Simulation summary

r2SCAN+rVV10 predicts that an isolated Ni adatom on monolayer WS2 under 1.5% biaxial tensile strain (remark: this method missed its lab check on barriers) has a hopping barrier along the easiest diffusion direction of 0.934 eV.
r2SCAN+rVV10 predicts that a S monomer on Cu(110) (remark: this method missed its lab check on barriers) has a hopping barrier along the easiest diffusion direction of 0.405 eV and an adatom migration barrier for hopping in the second most favorable direction of 1.050 eV.
GGA-PBEsol gives a single Mn adatom on Ta(100) (remark: the same calculation in r2SCAN+rVV10 missed its lab check on barriers; functionals disagree on its spin) a hopping barrier along the easiest diffusion direction of 1.238 eV.
r2SCAN+rVV10 predicts that a single H adatom on Nb(100) (remark: this method missed its lab check on barriers) has a hopping barrier along the easiest diffusion direction of 0.275 eV.
r2SCAN+rVV10 gives a single Pt adatom on W(100) (remark: this method missed its lab check on barriers; a lower route may have been missed; the slab's magnetism may be an artefact) a hopping barrier along the easiest diffusion direction of 0.842 eV.
r2SCAN+rVV10 predicts that a Ga monomer on Ir(111) (remark: this method missed its lab check on barriers) has a hopping barrier along the easiest diffusion direction of 0.151 eV.
r2SCAN+rVV10 predicts that a single Zn adatom on θ-TaN(0001), with a full layer of NH in the places of the next N (remark: this method missed its lab check on barriers; the program warned about an electronic state; the slab's magnetism may be an artefact; an idealized termination) has a hopping barrier along the easiest diffusion direction of 0.024 eV.
r2SCAN+rVV10 predicts that a single Zn_ad on clean W2N(001) (β-Mo2N type, tetragonal) (remark: this method missed its lab check on barriers; the slab's magnetism may be an artefact; the surface is metastable, as it has a lower form) has a hopping barrier along the easiest diffusion direction of 0.828 eV and an adatom migration barrier for hopping in the second most favorable direction of 0.828 eV.
r2SCAN+rVV10 predicts that a single H adatom on bare MgO(100) (remark: this method missed its lab check on barriers) has a hopping barrier along the easiest diffusion direction of 0.322 eV.
RPBE gives a single W adatom on Ru(0001) with 0.25 ML Ag substituted into the top layer (remark: not checked against measurements; the added element's arrangement is assumed) a hopping barrier along the easiest diffusion direction of 2.257 eV and a barrier for replacement of a surface-layer atom by the adatom (exchange process) of 1.943 eV.
rev-vdW-DF2 gives an individual H atom on an uncovered InAs(110) substrate (remark: the same calculation in r2SCAN+rVV10 missed its lab check on barriers) a hopping barrier along the easiest diffusion direction of 0.925 eV and an adatom migration barrier for hopping in the second most favorable direction of 1.004 eV.
RPBE predicts that a P monomer on Zr(0001) (remark: the same calculation in r2SCAN+rVV10 missed its lab check on barriers; the program warned about an electronic state; the slab's magnetism may be an artefact) has a hopping barrier along the easiest diffusion direction of 0.150 eV.
GGA-PBEsol gives a lone Zn adatom on an octahedrally coordinated (1T) PtS2 monolayer (remark: the same calculation in r2SCAN+rVV10 missed its lab check on barriers) a hopping barrier along the easiest diffusion direction of 0.182 eV.
rev-vdW-DF2 predicts that an isolated Pd atom on H–Si(111) with one H bonded to every outermost Si atom (remark: the same calculation in r2SCAN+rVV10 missed its lab check on barriers; the adatom is metastable, as it's lower once it enters or rearranges the surface; it lies within the top layers, so is no ordinary adatom; the saddle lies beneath the surface) has a hopping barrier along the easiest diffusion direction of 0.142 eV.
GGA-PBEsol gives an Ir monomer on Pd(100) (remark: the same calculation in r2SCAN+rVV10 missed its lab check on barriers) a hopping barrier along the easiest diffusion direction of 1.372 eV and a barrier for replacement of a surface-layer atom by the adatom (exchange process) of 0.346 eV.
HSE06//r2SCAN+rVV10 predicts that an individual Ge atom on an uncovered GaAs(110) substrate (remark: the same calculation in r2SCAN+rVV10 missed its lab check on barriers) has a hopping barrier along the easiest diffusion direction of 0.442 eV and an adatom migration barrier for hopping in the second most favorable direction of 0.987 eV.
GGA-PBEsol predicts that a single W adatom on Mo(110) with 0.25 ML Pt substituted into the top layer (remark: not checked against measurements; the added element's arrangement is assumed) has a hopping barrier along the easiest diffusion direction of 1.260 eV and a barrier for replacement of a surface-layer atom by the adatom (exchange process) of 1.126 eV.
r2SCAN+rVV10 predicts that an isolated Ti adatom on monolayer WSe2 under 3% biaxial tensile strain (remark: this method missed its lab check on barriers) has a hopping barrier along the easiest diffusion direction of 0.410 eV.
r2SCAN+rVV10 predicts that a single Ag adatom on Ag(111) at +1.5% biaxial strain (remark: not checked against measurements) has a hopping barrier along the easiest diffusion direction of 0.066 eV.
RPBE predicts that a single Ni adatom on bare CoSi2(111), ending in a Si-Co-Si trilayer (remark: the same calculation in r2SCAN+rVV10 missed its lab check on barriers) has a hopping barrier along the easiest diffusion direction of 1.602 eV.
r2SCAN+rVV10 gives a single Cu adatom on Pt(111) with a quarter monolayer of I (remark: not checked against measurements; the program warned about an electronic state; the slab's magnetism may be an artefact; the added element's arrangement is assumed) a hopping barrier along the easiest diffusion direction of 0.381 eV.
GGA-PBEsol predicts that a N monomer on Hf(0001) (remark: the same calculation in r2SCAN+rVV10 missed its lab check on barriers) has a hopping barrier along the easiest diffusion direction of 0.972 eV.
r2SCAN+rVV10 predicts that a single Ge adatom on Rh(100) (remark: this method missed its lab check on barriers; the program warned about an electronic state) has a hopping barrier along the easiest diffusion direction of 1.003 eV and a barrier for replacement of a surface-layer atom by the adatom (exchange process) of 1.260 eV.
r2SCAN+rVV10 predicts that a single Zr atom adsorbed on the pristine β-Mo2N(001) surface (remark: this method missed its lab check on barriers; the slab's magnetism may be an artefact) has a hopping barrier along the easiest diffusion direction of 0.786 eV.